First-principles data

| Crystal | Space group | Functional | Theoretical density [g/cc] | Energy relative to competing phases [meV atom⁻¹] | Atomization energy per atom [eV per atom] |
|---|---|---|---|---|---|
| hexagonal KZnAs | #187 | r2SCAN meta-GGA | 3.77 | 9 | 2.33 |